A neutral Ga vacancy (V_Ga) (site 2 of 3) in Al1 Ga1 N2 (#8) (24-atom host supercell) was studied in TPSS (remark: doubtful), where its net spin moment of the cell equals 3 μB. Within PBE, neutral antisite Li on the Ta sublattice (Li_Ta) in ferroelectric lithium tantalate (#161) (40-atom host supercell) (remark: doubtful) is found to have a net spin moment of the cell of 4 μB and a largest spin moment on one atom of 0.789 μB. Within r2SCANh, neutral antisite Sb on the Se sublattice (Sb_Se) (6-fold site) in Bi1 Sb3 Se2 Te4 (#8) (30-atom host supercell) (remark: doubtful) is found to have a net spin moment of the cell of 0.000 μB and a largest spin moment on one atom of 0.000 μB. Neutral Li in an interstitial position (Li_i) in H6 La1 O6 Y1 (#174) (28-atom host supercell) was studied in r²SCAN, where its net spin moment of the cell equals 1 μB and its largest spin moment on one atom equals 0.055 μB. Within PBE, a neutral Rb vacancy in RbFeTe2 (C2/c) (32-atom cell) (remark: doubtful) is found to have a net spin moment of the cell of 0.012 μB and a largest spin moment on one atom of 2.874 μB. Within PBEsol, a neutral W-on-Te antisite in a sheet of WTe2 (36-atom cell) is found to have a net spin moment of the cell of 1.99 μB and a largest spin moment on one atom of 0.806 μB. Sn substituting for Sb (Sn_Sb) (site 2 of 2) in Al4 As1 P1 Sb2 (#6) (1/8 substitution) was studied in LAK (remark: doubtful: the moment doesn't fit the electron count, so bands are partly filled on this k-mesh), where its net spin moment of the cell equals 0.555 μB and its largest spin moment on one atom equals 0.148 μB. Bi substituting for Sn (Bi_Sn) in C4 Si3 Sn1 (#156) (1/4 substitution) was studied in HSE06 (remark: doubtful), where its net spin moment of the cell equals 0.500 μB and its largest spin moment on one atom equals 0.136 μB. Ta substituting for Hf (Ta_Hf) (site 1 of 2) in Ge1 Hf2 O8 Si1 (#82) (1/4 substitution) was studied in AM05, where its net spin moment of the cell equals 0.999 μB and its largest spin moment on one atom equals 0.672 μB. Ge substituting for Al (Ge_Al) (site 2 of 2) in Al2 As3 In2 P1 (#160) (1/8 substitution) was studied in r²SCAN (remark: doubtful), where its net spin moment of the cell equals 0.334 μB and its largest spin moment on one atom equals 0.060 μB. Within AM05, Sn substituting for Bi (Sn_Bi) in Bi1 Na3 O4 (#13) (1/4 substitution) is found to have a net spin moment of the cell of 0.987 μB and a largest spin moment on one atom of 0.393 μB. A neutral In vacancy (V_In) (site 1 of 2) in Al1 Ga1 In1 N3 (#8) (24-atom host supercell) was studied in PBE, where its net spin moment of the cell equals 3 μB and its largest spin moment on one atom equals 0.563 μB. Hg substituting for Al (Hg_Al) (6-fold site) in Al2 Ga2 O8 Si1 (#8) (1/4 substitution) was studied in LAK (remark: doubtful: the moment doesn't fit the electron count, so bands are partly filled on this k-mesh), where its net spin moment of the cell equals 0.500 μB and its largest spin moment on one atom equals 0.112 μB. Si substituting for Al (Si_Al) (7-fold site) in Al2 As1 Eu1 Ga1 (#156) (1/12 substitution) was studied in PBEsol, where its net spin moment of the cell equals 41.54 μB and its largest spin moment on one atom equals 6.683 μB. A neutral Se vacancy (V_Se) (site 4 of 6) in Hf1 Pt1 Se6 Sn1 (#156) (36-atom host supercell) was studied in PBE (remark: doubtful: the moment doesn't fit the electron count, so bands are partly filled on this k-mesh), where its net spin moment of the cell equals 1.333 μB and its largest spin moment on one atom equals 0.443 μB. P substituting for O (P_O) (site 1 of 9) in La5 O9 Y1 (#8) (1/18 substitution) was studied in PBE, where its net spin moment of the cell equals 1 μB and its largest spin moment on one atom equals 0.715 μB. A neutral Ba vacancy (V_Ba) in PbFCl-type BaFCl (24-atom host supercell) was studied in LDA, where its net spin moment of the cell equals 2 μB and its largest spin moment on one atom equals 0.245 μB. Within LDA, O substituting for N (site 2 of 4) in GeSi2N4 (P21/m) (1 in 16) is found to have a net spin moment of the cell of 1 μB and a largest spin moment on one atom of 0.633 μB. In substituting for Si (site 1 of 2) in SnGe2Si3N8 (C2) (1 in 6) was studied in PBEsol, where its net spin moment of the cell equals 0.998 μB and its largest spin moment on one atom equals 0.166 μB. Within PBE, a neutral F vacancy (V_F) in sodium tetrafluoroaurate (#140) (24-atom host supercell) (remark: doubtful) is found to have a net spin moment of the cell of 1 μB. Ir substituting for Ru (Ir_Ru) in F6 Li1 Ru1 (#148) (1/4 substitution) was studied in r²SCAN, where its net spin moment of the cell equals 11 μB and its largest spin moment on one atom equals 2.213 μB. N substituting for C (N_C) (site 1 of 4) in 8H-silicon carbide (12.5% N substitution) was studied in AM05 (remark: doubtful), where its net spin moment of the cell equals 0.154 μB and its largest spin moment on one atom equals 0.027 μB. Within PBEsol, Ge substituting for Ga (Ge_Ga) (site 2 of 3) in Al1 As2 Ga1 (#156) (1/9 substitution) (remark: doubtful) is found to have a net spin moment of the cell of 0.245 μB and a largest spin moment on one atom of 0.032 μB. Within PBE, Bi substituting for Sn (Bi_Sn) (site 2 of 2) in Mg1 O6 Sn2 Zn1 (#146) (1/8 substitution) is found to have a net spin moment of the cell of 0.926 μB and a largest spin moment on one atom of 0.161 μB.